1. OH-terminated amorphous HfO2 (6.7 OH nm⁻²), H2O adsorbed on a full inhibitor layer of 2,2,6,6-tetramethyl-3,5-heptanedione (enol) (bound by Hthd + OH* → C11H19O2* + H2O; 1.7 per nm²), 1.19 nm² cell: r2SCAN+rVV10 (remark: one patch of a glass that a learned potential made) d_min(O_molecule–Hf_surface) 2.35 Å, d_min(H_molecule–O_surface) 1.85 Å, net Bader charge on the adsorbed molecule -0.01 e